DFT results

| compound | space group | theory | computed bandgap energy [eV] |
|---|---|---|---|
| RhSrAs | P63/mmc, #194 | LDA | 0.00 |